According to HSE, triclinic Pb₂HF₁₀P [P1̄] has a calculated minimum direct band gap of 6.97 eV.
According to GGA-PBE, the (10-11) surface of SrPt2 [P6/mmm] has a surface energy σ of 1.0 J m⁻².
According to r²SCAN, W3ReB4 [Imm2] has an average volume per atom of 10 Å3/atom.
According to r²SCAN+U, KBaNiF7 [P21/m] (no spin) has an average volume per atom of 15 Å3/atom.
At the GGA-PBE level, L21 InAg₂La shows a volumetric mass density of 8.17 g/cm3, a crystal binding energy relative to isolated atoms of 3.27 eV per atom and a density of states at the Fermi level of 0.40 per eV per atom.
At the GGA-PBEsol level, Si-face 3C-SiC(111) terminated with 2/3 F and 1/3 Cl under +2% strain shows an energy of grafting of -0.961 eV per site.
At the r²SCAN level, hexagonal Be₇₁W [P6̄2m] shows an average volume per atom of 8 Å3/atom.
According to GGA-PBE, hexagonal LiB [P6₃/mmc] has a total magnetic moment per atom of 0.0 μB per atom.
According to r²SCAN+rVV10, TlCdCl3 [Cmcm] has a formation energy of -1.4 eV per atom.
According to HSE (33% exact exchange) with charged-cell correction, zinc-doped GaAs with a dopant concentration of 10^20.2 cm⁻³, annealed at 500 °C after growth at 1000 °C, an anion share of 0.55 and a hydrogen partial pressure of 10^−2 bar has an acceptor ionization energy of 0.0236 eV.
At the r²SCAN+rVV10 level, CsCl-type ZnY shows a volumetric mass density of 5.72 g/cm3, an E_compound − E_competing phases of -22 meV/atom, a crystal binding energy relative to isolated atoms of 3.40 eV per atom and a density of states at the Fermi level of 0.96 per eV per atom.
According to r²SCAN, Hᵢ in monoclinic TlPd₆Sr₂ [C2/m] has an interstitial hydrogen binding energy of 0.62 eV, a relaxation volume of one H interstitial of 3.7 Å3 and a change in total magnetic moment of the cell on adding one H atom of 0.00 μB.
At the r²SCAN level, monoclinic TaSn₂InO₈ [C2/m] shows a formation energy of -2.2 eV per atom.
According to r²SCAN, a cubic Al₁₂W(111) slab [Im3̄] has a work function of 4.4 eV.
According to VASP (PBEsol with hybrid band edges), beryllium-doped BAs with a dopant concentration of 10^19.36 cm⁻³, annealed at 700 °C after growth at 900 °C, an anion share of 0 and a hydrogen partial pressure of 10^−1 bar has a log₁₀ of the hole density in cm⁻³ of 19.36, an acceptor ionization energy of 0.0474 eV, a log10 of the compensating charge density in e/cm³ of 12.11, a base-10 logarithm of the equilibrium solubility in cm⁻³ of 19.22 and a thermodynamic supersaturation of 0.0662 eV.
At the r²SCAN+rVV10 level, rhombohedral AlYF₆ [R3̄] shows a formation energy of -4.2 eV per atom.
At the BEEF-vdW level, tetragonal Al₈Cu₄Zr [I4/mmm] shows a formation energy of -0.2 eV per atom.
At the DFT code (PBE-D3) level, Ge(CH3)2(OCH3)2 (T = 450 °C) shows a transition state energy ETS on the oxide surface of 0.25 eV, a ΔE of reaction on oxide of -0.20 eV, a log₁₀ of the selectivity S for oxide of 0.99, a log10 of the precursor exposure needed to coat the hole, in Pa·s of 4.91 and a log10 fractional coverage, slower-reacting surface of -0.57.
At the DFT code (PBE-D3) level, HF/TFA (200 °C, 3000 Pa) (remark: the pressure is the additive's, beside 1,000 Pa of HF) shows a nitride-surface TS energy for the helper-assisted pathway of -0.64 eV, a branching fraction of the additive-assisted channel in nitride etching of 0.96, a log10 nitride ER (nm/min) of 0.76 and a log10 of the nitride selectivity of 5.14.
At the r²SCAN level, an orthorhombic SnAuBa(121) slab [Imm2] shows a surface energy σ of 0.6 J m⁻².
At the VASP (PBEsol with hybrid band edges) level, WSe2, doped with 10^20.7 cm⁻³ Nb, grown at 700 °C with anion share 0.6 shows a log₁₀ of the hole density in cm⁻³ of 20.70, a base-10 logarithm of the equilibrium solubility in cm⁻³ of 20.46 and a thermodynamic supersaturation of 0.117 eV.
At the PET-MAD level, a tetragonal Ni₂SmP₂(103) slab [I4/mmm] shows a non-dissociative CH₄ adsorption energy for structures optimised and evaluated with a machine-learning interatomic potential of -0.26 eV.
At the r²SCAN level, tetragonal Zn₃Li₂S₄ [P4̄m2] shows an average volume per atom of 18 Å3/atom.
At the r²SCAN+rVV10 level, orthorhombic AlBa₃P₃ [Cmce] shows a formation energy of -1.3 eV per atom.